Compound	System	Functional	Remark	Ir–F distance in the transition state, breaking bond [angstrom]	Imaginary frequency of the transition state (magnitude, rigid slab) [cm-1]	net Bader charge of the adsorbate at the transition state [e]	ΔZPE‡ (forward) [eV]
reaction IrF* → Ir* + F* on Si-terminated IrSi(011) (axes b < a < c) precovered with 5.1 F per nm²	1.57 nm² cell	rev-vdW-DF2	the surface itself rearranges	2.04	98	-1.06	-0.01